Simulation summary

1. copper zinc silicon sulfide (Cu2ZnSiS4) [Pmn2_1], Ga_{Cu}, with 25% gallium: PBE0 calculated widest gap near the Fermi level 2.814 eV, calculated gap between filled and empty levels 2.814 eV [expt.: undoped Cu2ZnSiS4 (orthorhombic, wurtzite-derived, Pmn21): band gap = 3.04 eV]
2. VPt4S3Se7 [Cm], sheet, 1 layer: HSE06+D3(BJ) calculated band gap 1.04 eV
3. Rb5NaO2Te [P4/mmm], Cl substituting for Te, 1 in 4: r2SCAN lattice constant a 5.573 Å, lattice constant c 10.19 Å, mean distance from the doped site to its 12 nearest neighbours 3.805 Å, change in volume per atom -1.451 %
4. InGaAsSb [Cm], (010) surface, 10.8 Å film: PBEsol surface energy 0.48 J/m²